* Ru$_3$Ir$_2$NiAl$_2$ (space group P4/mmm), (110) facet, thickness t = 5.8 Å: HSE06 hybrid DFT (remark: doubtful: it includes the strain energy of another functional's geometry) surface energy 2.86 J/m²
* rubidium hexabromotellurate(IV) (space group I4/m), (101) facet, thickness t = 6.2 Å: r2SCAN meta-GGA surface energy 0.07 J/m²
* Ir$_2$PdGa$_3$ (space group P4/mmm), (110) facet, thickness t = 8.2 Å: r2SCAN meta-GGA surface energy 1.48 J/m²
* YSc$_2$Hf$_3$N$_6$ (space group C2/m), (010) facet, thickness t = 9.6 Å: r2SCAN meta-GGA surface energy 3.19 J/m²
* Hg$_2$As$_3$Br (space group C2/c), (010) facet, thickness t = 9.3 Å: r2SCAN meta-GGA surface energy 0.77 J/m²
* Y$_3$NiGa$_3$Sn$_2$ (space group P$\bar{6}$2m), (10$\bar{1}$0) facet, thickness t = 6.2 Å: HSE03 (remark: doubtful: it includes the strain energy of another functional's geometry) surface energy 0.89 J/m²
* Sc$_2$ZnAl$_2$ (space group P4/mbm), (100) facet, thickness t = 13.1 Å: r2SCAN meta-GGA surface energy 1.56 J/m²
* ordered In$_{0.2}$Ga$_{0.8}$As$_{0.6}$Sb$_{0.4}$ (space group R3m), (11$\bar{2}$0) facet, thickness t = 8.4 Å: SG4 (remark: doubtful: it includes the strain energy of another functional's geometry) surface energy 0.51 J/m²
* BeCuGaSe3 (space group Cm), (010) surface, 5.7 Å film: r2SCAN meta-GGA surface energy 0.46 J/m²
* Ti4AlSiC2 (space group P-6m2), (11-20) surface, 4.5 Å film: HSE12 (remark: doubtful: it includes the strain energy of another functional's geometry) surface energy 2.69 J/m²
* KTlI$_2$ (space group R$\bar{3}$m), (11$\bar{2}$0) facet, thickness t = 4.9 Å: r2SCAN+SOC (remark: doubtful: it includes the strain energy of another functional's geometry) surface energy 0.14 J/m²
* Au$_2$Ga$_2$Sb (space group P6$_3$/mmc), (0001) facet, thickness t = 6.4 Å: r2SCAN+SOC surface energy 0.69 J/m²
* YCu$_2$Zn (space group Pnma), (100) facet, thickness t = 6.8 Å: DFT (PBEsol) surface energy 1.54 J/m²
* Nb$_5$W$_2$ (space group I4/mmm), (100) facet, thickness t = 8.0 Å: HISS (remark: doubtful: it includes the strain energy of another functional's geometry) surface energy 3.11 J/m²
* CoAl$_3$ (space group P6$_3$/mmc), (0001) facet, thickness t = 7.5 Å: DFT-LDA (remark: doubtful: it includes the strain energy of another functional's geometry) surface energy 1.78 J/m²
* Y$_2$CoZn (space group P4/mmm), (110) facet, thickness t = 9.6 Å: HSEsol (remark: doubtful: it includes the strain energy of another functional's geometry) surface energy 1.42 J/m²
* EuSnF$_7$ (space group P2$_1$), (100) facet, thickness t = 11.8 Å: SOGGA (remark: doubtful: it includes the strain energy of another functional's geometry) surface energy 0.67 J/m²
* Ti$_6$CSb$_2$ (space group Fm$\bar{3}$m), (101) facet, thickness t = 19.1 Å: BEEF-vdW (remark: doubtful: it includes the strain energy of another functional's geometry) surface energy 1.41 J/m²
* PdAu$_2$Zn$_6$ (space group C2/m), (100) facet, thickness t = 16.7 Å: HSE06 hybrid DFT (remark: doubtful: it includes the strain energy of another functional's geometry) surface energy 1.21 J/m²
* VPt (space group P4/mmm), (110) surface, 17.0 Å film: WC (remark: doubtful: it includes the strain energy of another functional's geometry) surface energy 2.98 J/m²
* HgSbAs (space group P3m1), (11$\bar{2}$0) facet, thickness t = 15.8 Å: BEEF-vdW (remark: doubtful: it includes the strain energy of another functional's geometry) surface energy 0.22 J/m²
* Sr$_2$ZnGeN (space group P2$_1$/m), (010) facet, thickness t = 7.5 Å: HISS (remark: doubtful: it includes the strain energy of another functional's geometry) surface energy 0.94 J/m²
* C54 RuAl$_2$, (100) facet, thickness t = 10.6 Å: SCAN (remark: doubtful: it includes the strain energy of another functional's geometry) surface energy 2.64 J/m²
* Sc$_2$ZrCoCu$_2$Al$_3$ (space group Amm2), (010) facet, thickness t = 11.3 Å: DFT (PBEsol) surface energy 1.67 J/m²
* Ca$_2$LaCu (space group P4mm), (110) facet, thickness t = 7.6 Å: HISS+SOC (remark: doubtful: it includes the strain energy of another functional's geometry) surface energy 0.57 J/m²
* V3Ru4Zn (space group R-3m), (11-20) surface, 4.2 Å film: HISS (remark: doubtful: it includes the strain energy of another functional's geometry) surface energy 2.88 J/m²
* TaMnRuGa (space group F$\bar{4}$3m), (110) facet, thickness t = 8.5 Å: DFT-LDA (remark: doubtful: it includes the strain energy of another functional's geometry) surface energy 2.63 J/m²
* SrPtGa$_3$ (space group I4mm), (100) facet, thickness t = 8.7 Å: r2SCAN meta-GGA surface energy 0.94 J/m²
* BaAu$_3$Bi$_3$ (space group P6$_3$/m), (0001) facet, thickness t = 4.8 Å: DFT (PBEsol) surface energy 0.58 J/m²
* Mg$_4$Au$_3$In (space group R$\bar{3}$m), (10$\bar{1}$0) facet, thickness t = 5.4 Å: HSE06 hybrid DFT (remark: doubtful: it includes the strain energy of another functional's geometry) surface energy 0.76 J/m²
* BaTaRhO6 (space group P312), (11-20) surface, 7.9 Å film: PET-OMat-S (machine-learned potential) surface energy 0.53 J/m²
* Ti4C2SbP (space group P-6m2), (11-20) surface, 6.3 Å film: HSE06 hybrid DFT (remark: doubtful: it includes the strain energy of another functional's geometry) surface energy 2.08 J/m²